First-principles data

Within harmonic transition-state theory on optB88-vdW//rev-vdW-DF2, the reaction Ru(tmm)(CO)3* → Ru(tmm)(CO)2* + CO* on Ru(0001) (tmm: trimethylenemethane) (remark: the same calculation in rev-vdW-DF2 missed its lab check on barriers; the saddle is mainly another motion than the bond's breaking) is found to have a log₁₀ of the forward rate constant kf (s⁻¹) at 200 °C of 9.4, a log₁₀ of the forward rate constant kf (s⁻¹) at 300 °C of 9.9, a log₁₀ of the forward rate constant kf (s⁻¹) at 400 °C of 10.2, a log₁₀(k_−1/s⁻¹), reverse step, per site with θ = 1 for each reacting adsorbate, T = 300 °C of 1.8 and a log10 of the fraction of gas-phase collisions with the surface that lead to reaction at 300 °C of 0.0.
Within ωB97M-V//ωB97X-D3(BJ), the gas-phase dissociation YCl3(C2H4)⁺ (in loosely held pieces) → YCl3 + C2H4⁺ (remark: not checked against measurements; DFT may falsely share the charge between the ion's pieces) is found to have an energy change on dissociation at 0 K of 1.03 eV.
Within rev-vdW-DF2, C diffusion into the Nb(110) surface (carbon coverage 1.6 nm⁻², from the most favorable site on the surface to the most favorable one at most 2.15 Å beneath it) is found to have an overall energy barrier without zero-point correction of 1.10 eV, a ZPE correction to the activation energy of -0.03 eV and a frequency factor at 300 °C of 7.1e+12 s⁻¹.
The mean spectrum of 8 random O atoms in amorphous In-Ga-Zn-O (In:Ga:Zn = 2:1:1) (non-defective cell, melt-quench realization 1, spectrum broadened by 1 eV, photon energies calibrated using the experimental ZnO peak) was studied in LAK with a full core hole on r2SCAN geometries (remark: not checked against measurements; a learned potential made the glass), where its O K-edge absorption cross section at the 1st of 2 peaks equals 0.88 Mb and its O K-edge XAS peak cross-section (peak 2 of 2) equals 0.73 Mb.
a shorted capacitor of polar (Pca21) Hf0.5Zr0.5O2 (001) between Rh(110) electrodes (8 cation planes thick, ordered alloy, fcc Rh strained to fit the film, abrupt single-domain model, polarization counted from cubic fluorite) was studied in r2SCAN+rVV10 (remark: this method missed its lab check; includes any change in the interface's bonding), where its n-type Schottky barrier for P away from the electrode relative to P toward it equals -0.11 eV, its change in electron barrier height on polarisation reversal (away from the electrode minus towards it, rescaled to a thick film) equals -0.10 eV and its effective interfacial screening length equals -0.008 Å.
Within rev-vdW-DF2, Al/Ni-terminated NiAl(110) with adsorbed Al(CH2CHCH2)I2 (remark: this method missed its lab check; a bond is so stretched that an adsorbate may be little more than its pieces; some starts fell apart, so it may be short-lived) is found to have a chemisorption or physisorption energy (negative if bound) of -2.32 eV and a formation energy relative to Al(s), CH4(g), HI(g) and H2(g) of -0.85 eV.
O at an interstitial site in amorphous In-Ga oxide (In:Ga = 1:1 at. ratio) (local structure when q = 0: peroxide unit, one O bound to Ga/In at 1.91/2.34 Å, the other to In/In at 2.13/2.28 Å) was studied in HSE06 hybrid DFT (remark: a learned potential made the glass; not checked against measurements, and a related check on crystals missed; a single hole may be bound too weakly; one site in one model; includes a lasting rearrangement of the glass), where its transition level ε(0/-) measured down from the CBM equals 0.95 eV, its transition level ε(-/2-) measured down from the CBM equals 1.45 eV, its transition level ε(0/-) measured from the VBM equals 1.85 eV and its transition level ε(-/2-) measured from the VBM equals 1.35 eV.
Within DFT (PBEsol), Ag at the Σ19 (116)[1-10] symmetric tilt grain boundary in bcc Mo (1 solute atom per 0.61 nm²) (remark: only its sign in r2SCAN was checked against measurements) is found to have a solute-induced change in the work of separation per solute atom in the Rice-Wang model, lowest-energy site on either fracture surface (negative = embrittling) of -1.37 eV.